Computed values

compound  case  theory  remark  intensity-weighted mean harmonic frequency [cm-1]
(101)-oriented alpha-cristobalite SiO2 with 4.9 Q3 Si-OH surface sites per nm²  band of the rock of CH3 bonded to Al (the higher in wavenumber of 2 such; 3 modes per cell) at the reacting site after the step O-SiMe3* + [AlMe2(OiPr)]2 → O-Al2Me3(OiPr)2* + SiMe4 (earlier: SiMe3(NMe2) binds at O-H and loses NMe2 as HNMe2), 1.6 nm² cell  r²SCAN+rVV10  such values missed their lab check in r2SCAN+rVV10; the product may have lower forms; less sure, as it couples to atoms that were held  734